Computed values

Calculations on the solute W on the (111) surface of Cu [Fm-3m] (unreconstructed, with the A step (close-packed, with a square microfacet), on the vicinal (557) surface with terraces 12.4 Å wide, one W per 7.6 Å of step, with W in place of a top-layer Cu atom at the step's foot) with DFT-PBEsol (remark: converged only to about 0.04 eV) yield a ΔΦ relative to the clean surface of 0.14 eV.